{"compound": "the reaction BH2OC(CH3)(CHC(CH3)(O))* → acac* + BH2* on Cu(111)", "system": "acac: acetylacetonate", "method": "harmonic transition-state theory on RPBE//rev-vdW-DF2", "remark": "the reactant is unbound in this method, so this means little", "base-10 logarithm of the forward reaction rate constant in s⁻¹ at 200 °C": 2.6, "base-10 logarithm of the forward reaction rate constant in s⁻¹ at 300 °C": 4.4, "base-10 logarithm of the forward reaction rate constant in s⁻¹ at 400 °C": 5.7}
{"compound": "Co", "space_group": "P6_3/mmc", "system": "cleavage along a (0001) plane doped with Sc at Co sites, 1 Sc per 4 primitive in-plane unit cells (planar density 4.78 × 10¹⁴ cm⁻²), electrically neutral cell, fracture plane between layers initially 1.98 Å apart", "method": "PBEsol", "unrelaxed E_sep (opening δ = 0.25 Å) [J/m2]": 0.360, "unrelaxed E_sep (opening δ = 0.45 Å) [J/m2]": 0.936, "unrelaxed E_sep (opening δ = 0.56 Å) [J/m2]": 1.288, "unrelaxed E_sep (opening δ = 0.65 Å) [J/m2]": 1.577, "unrelaxed E_sep (opening δ = 0.9 Å) [J/m2]": 2.329, "unrelaxed E_sep (opening δ = 1.4 Å) [J/m2]": 3.467}
{"compound": "GaAs", "system": "O_i, charge state -2", "method": "r2SCAN", "remark": "such values missed their lab check, which had only other elements; one k-point can split like atoms by about 0.3 eV", "initial-state EB(defective) − EB(pristine) for Ga 2p, averaged over 4 atoms 2.1 Å from the defect center [eV]": -0.77, "initial-state EB(defective) − EB(pristine) for Ga 2p, averaged over 5 atoms 4.8 Å from the defect center [eV]": -0.43}
{"compound": "PH3 over Mo(110) half covered by a (2×1) O adlayer in threefold hollows", "system": "undissociated, 0.89 molecules/nm²", "method": "r²SCAN+rVV10", "net charge of the adsorbed species by Bader partitioning [e]": 0.12, "ΔΦ_ads [eV]": -0.62}
{"compound": "a-InGaZnO4 cooled at a rate of 270 × 10¹² K/s", "system": "O atom (neighbours Ga at 1.93 Å (which has 4 O), Ga at 2.00 Å (6 O), In at 2.23 Å (5 O), In at 2.55 Å (5 O); 2.48 Å from the defect) at an O vacancy (charge 0; the missing O was bonded to 1 In, 1 Ga and 2 Zn; nearest metals Zn at 1.8 Å, Ga at 1.9 Å, In at 2.0 Å, Zn at 2.5 Å and Zn at 3.7 Å), 1 eV line broadening, absolute energy scale set by the measured peak of ZnO", "method": "LAK with a full core hole on r²SCAN geometries", "remark": "not checked against measurements; a learned potential made the glass", "O K-edge absorption cross section at the 1st of 3 peaks [Mb]": 0.68, "absolute height of the 2nd of 3 peaks in the oxygen K-edge absorption spectrum [Mb]": 0.81, "σ_peak (O K-edge XAS, peak 3 of 3) [Mb]": 0.73}
{"compound": "Pt(001)/P4mm-PbTiO3(001)/Pt(001) junction in short circuit", "system": "17 cation planes thick, ending in PbO, fcc Pt strained to fit the film, abrupt single-domain model, with Sr in place of all the outermost cations at its top interface", "method": "PBEsol with a finer k-mesh on r²SCAN+rVV10 geometries", "remark": "not checked against measurements", "areal energy difference ΔE/A (polarised up minus polarised down) [J/m2]": 0.39}
{"compound": "the fcc Rh(111) / 7 atomic planes of hcp Ru(0001) / fcc Rh(111) junction", "system": "listed from the bottom up, strained by up to 0.4%, close-packed rows parallel, the two leads twinned", "method": "r2SCAN", "remark": "an idealized interface", "interfacial separation between Ru and the overlying Rh [Å]": 2.16, "separation of the closest Ru–Rh atom pair across the boundary between the Ru and the upper Rh [Å]": 2.66}
{"compound": "NH3* on Rh(111)", "system": "slab cell with a surface area of 1.01 nm²", "method": "RPBE//rev-vdW-DF2", "mean adsorption energy per adsorbate at 7.0 per nm² (negative values mean binding) [eV]": 0.00}
{"compound": "aqueous conversion of [Pb(NO3)(OH)(H2O)2] (roughly square pyramidal, singlet, ligand bound by 2 O) to [Pb(NO3)(OH)] (trigonal pyramidal, singlet, ligand bound by 2 O)", "system": "balanced by liquid water; ligand, in any protonation state: nitrate", "method": "ωB97M-V/SMD//B3LYP-D4 with no outer waters", "remark": "not checked against measurements", "Gibbs energy change under standard-state conditions at 25 °C [kJ mol⁻¹]": -1.5}
{"compound": "elementary step CHNC(CH3)NC* → CH3C(N)NC* + CH* on CoAl(110) with mixed Al/Co termination", "method": "harmonic transition-state theory on RPBE//rev-vdW-DF2", "remark": "the program warned about an electronic state", "log₁₀(k_−1/s⁻¹), reverse step, per site with θ = 1 for each reacting adsorbate, T = 300 °C": -2.4}
{"compound": "gas-phase reaction AuMe3(PMe3) + HF → AuMe2F(PMe3) + CH4", "method": "transition-state theory on ωB97M(2)//PBE0-D3(BJ)", "remark": "not checked against measurements; the barrier from the reactants' complex may be much higher", "log10 of the reaction frequency per molecule (s⁻¹) in 100 Pa of co-reactant at 200 °C": -4.4, "log10 of the reaction frequency per molecule (s⁻¹) in 100 Pa of co-reactant at 300 °C": -3.1, "log10 of the reaction frequency per molecule (s⁻¹) in 100 Pa of co-reactant at 400 °C": -2.2}
{"compound": "Hf(OiPr)4 adsorbed on TiN(111), with a full layer of NH in the places of the next N", "system": "undissociated, 0.68 molecules/nm²", "method": "r²SCAN+rVV10", "remark": "an idealized termination", "distortion energy of the surface on adsorption [eV]": 0.90, "adsorbate distortion energy [eV]": 2.67, "ΔE_int of the deformed adsorbate and slab [eV]": -5.07, "nonlocal dispersion contribution to the adsorption energy [eV]": -1.27}
{"compound": "gaseous HNMe2", "system": "name: dimethylamine", "method": "ωB97X-D3(BJ)", "Hirshfeld group charge of each CH3 [e]": 0.05, "stockholder (Hirshfeld) charge on the NH group [e]": -0.10}
{"compound": "gas-phase DEA pathway of Pt(CO)2(NH3) with Pt(CO)(NH3)⁻ as the ionic fragment and CO as the neutral fragment", "method": "CCSD(T)//ωB97X-D3(BJ)", "remark": "not checked against measurements", "thermochemical onset at 0 K [eV]": -0.02}
{"compound": "cleavage of hydrogen from surface-bound CH3N(CH3)CH2CH2NCH3, with CH3N(CH3)CH2CHNCH3 and H both staying adsorbed, on CoSi2(111) terminated by silicon", "method": "rev-vdW-DF2", "remark": "this method missed its lab check", "barrier height from the adsorbed reactant to the transition state [eV]": 1.02}
{"compound": "gaseous SiMe(OMe)", "system": "name: methoxo(methyl)silicon", "method": "ωB97M-V//ωB97X-D3(BJ)", "ΔE_relax (cation, neutral geometry → cation geometry) [eV]": -0.45}
{"compound": "Kr–Xe pair (neutral atoms, isolated)", "system": "lowest state identified, spin-unrestricted SCF", "method": "scalar-relativistic r²SCAN", "⟨S²⟩ at 1.3 Å": 2.00, "⟨S²⟩ at 1.4 Å": 0.00, "⟨S²⟩ at 1.5 Å": 0.00, "⟨S²⟩ at 1.6 Å": 0.00, "⟨S²⟩ at 1.8 Å": 0.00, "⟨S²⟩ at 2 Å": 0.00}
{"compound": "reaction Ru(acac)2(CO)2(g) + SiCl4(g) + 9 H2(g) → RuSi(s) + 5 C2H4(g) + 2 CO(g) + 4 HCl(g) + 4 H2O(g)", "system": "acac: acetylacetonate", "method": "optB88-vdW//rev-vdW-DF2", "remark": "this method missed its lab check, putting depositions too far uphill", "electronic contribution to the reaction energy [eV]": 5.17, "ΔrG at 200 °C, pi = 1 bar for every gas [eV]": 1.91, "ΔrG at 300 °C, pi = 1 bar for every gas [eV]": 1.09, "ΔrG at 400 °C, pi = 1 bar for every gas [eV]": 0.31}
{"compound": "reaction PhEt* + O* → cyclo[C(CHCH3)CHCHCHCHCH]* + OH* on Ru(0001)", "system": "PhEt: ethylbenzene", "method": "RPBE//rev-vdW-DF2", "remark": "not checked against measurements", "reaction energy with each species adsorbed separately [eV]": 0.37}
{"compound": "CaPd2P2", "space_group": "I4/mmm", "system": "(100)-oriented single crystal, current direction [010], completely diffuse boundary scattering at the surfaces", "method": "r²SCAN + a Boltzmann size-effect model", "remark": "not checked against measurements; its bulk resistivity comes from a calculation that missed its lab check", "resistivity of a 5 nm wide square wire at 295 K [micro-ohm cm]": 66.1, "resistivity of a 10 nm wide square wire at 295 K [micro-ohm cm]": 48.8, "resistivity of a 20 nm wide square wire at 295 K [micro-ohm cm]": 39.7}
{"compound": "gas-phase ion-pair formation e⁻ + CH2SiMe3 → CH3Si(CH2)CH3⁺ + CH3⁻ + e⁻", "system": "parent molecule: trimethylsilylmethyl radical", "method": "r²SCAN-D4//ωB97X-D3(BJ)", "remark": "not checked against measurements", "thermochemical onset at 0 K [eV]": 9.96}
{"compound": "AlN", "system": "P_i, defects of charge -1 at 1×10²⁰ cm⁻³, no scattering by free electrons or holes, mean over crystal directions", "method": "PBEsol (partly with r²SCAN force constants) + T-matrix and Boltzmann transport", "remark": "the same calculation in r2SCAN missed its lab check on dopants that give free carriers; the defect's scattering is probably a little low", "κ_lat at room temperature with defect-induced IFC changes alone (defect mass set to zero) [W m⁻¹ K⁻¹]": 87.3}
{"compound": "an O vacancy near the interface of amorphous Al2O3 on amorphous SiO2", "system": "2.1 Å into the amorphous Al2O3 from interface 1, total charge +1, reaction: H in the O vacancy → the vacancy + H on a nearby anion", "method": "HSE06 + transition-state theory with a kT/h prefactor", "remark": "one path at one site in one model; not checked against measurements", "order of magnitude, log10(k/s⁻¹), of the forward rate with zero-point vibrational energy correction at 125 °C": -23.8, "order of magnitude, log10(k/s⁻¹), of the forward rate with zero-point vibrational energy correction at 400 °C": -8.6}
{"compound": "an interstitial N2 molecule in amorphous In-Ga-Zn oxide (In:Ga:Zn = 3:1:2)", "system": "at a site beside a void where it rests at charge 0 as an N2 molecule, with N bonded to Zn at 2.18 Å, and N bonded to Zn at 2.28 Å, Fermi level at the conduction band minimum, against N2 gas", "method": "HSE06 (relaxed in HSE06)", "remark": "a learned potential made the glass; not checked against measurements; without dispersion; one site in one model", "defect formation energy E^f[X^q] for q = 0 [eV]": 1.51}
{"compound": "amorphous mixed oxide of indium, gallium and zinc in the atomic proportions 1:1:2", "system": "O atom (bonded to 2 In and 1 Ga; 3.55 Å from the defect) at interstitial H (charge -1; as H on metal; nearest metals Zn at 1.6 Å, Zn at 1.9 Å, Zn at 2.6 Å, Ga at 2.8 Å and Zn at 3.2 Å)", "method": "LAK on r²SCAN geometries", "remark": "such values missed their lab check; a learned potential made the glass; usually not the lowest form at this charge", "C_Q(¹⁷O) [MHz]": 5.24}
{"compound": "H-terminated Ge(100)-(2×1) (one H per dimer atom)", "system": "band of the N-C stretch of CH2 bonded to C and N (mixed with the N-C stretch of CH3 bonded to N; skeletal bend at Hf bonded to Ge and three N; one mode per cell) at the reacting site after the step Ge-H* + Hf(NEtMe)4 → Ge-Hf(NEtMe)3* + HNEtMe, 1.3 nm² per periodic cell", "method": "r²SCAN+rVV10", "remark": "not checked against measurements; this method's intensities are noisy on Si and Ge, and weak ones by twofold or more; the product may have lower forms", "infrared intensity per cell for polarization perpendicular to the surface [km/mol]": 12}
{"compound": "formation of the Cl⁺ fragment ion from gaseous IrClBr⁺ by neutral loss of IrBr", "method": "ωB97M-V//ωB97X-D3(BJ)", "remark": "not checked against measurements; a ground state's spin is unsure", "dissociation energy D_0 [eV]": 6.95}
{"compound": "amorphous SiO2 of low density", "system": "one HCl molecule", "method": "r²SCAN on r²SCAN+rVV10 geometries", "remark": "not checked against measurements; the glass is a bond-switching model", "E(host + gas) − E(host) − E(free gas) at the most stable site (median of 5 cells) [eV]": -0.21}
{"compound": "gas-phase EI fragmentation CHI + e⁻ → [CI]⁺ + H + 2e⁻", "method": "PBE0-D3(BJ)//ωB97X-D3(BJ)", "remark": "a ground state's spin is unsure", "thermochemical onset at 0 K [eV]": 12.07}
{"compound": "wurtzite-type AlN with magnesium substituted on 16.7% and silicon on 16.7% of the cation sites", "system": "(0001) epitaxial film, +2% biaxial strain, alloy modeled by one Al32Mg8Si8N48 SQS", "method": "PBEsol", "remark": "not checked against measurements", "vL along c at constant D [km s⁻¹]": 9.93}
{"compound": "rutile-phase TiO2 with 1 substitutional Si on the Ti sublattice per 16-formula-unit supercell", "system": "stress-free, space group Fmm2, the ideal rutile cell's axes a ≤ b", "method": "PBEsol", "remark": "not checked against measurements; functionals disagree on whether it's polar; undoped rutile TiO2 comes out much too soft; includes local shifts around the defects", "mean Ti polar displacement along the a axis [Å]": 0.000, "avg. Ti polar shift ∥ b [Å]": 0.000, "mean Ti polar displacement ⟨uc⟩ [Å]": 0.013}
{"compound": "amorphous mixed oxide of indium, gallium and zinc in the atomic proportions 3:2:1", "system": "In atom (bonded to 5 O at 2.03 to 2.36 Å), defect-free, melt-quenched sample 2", "method": "r2SCAN", "remark": "such values missed their lab check, which had only other elements; a learned potential made the glass", "C_Q (e²qQ/h) of ¹¹⁵In [MHz]": -162, "electric field gradient asymmetry parameter": 0.87}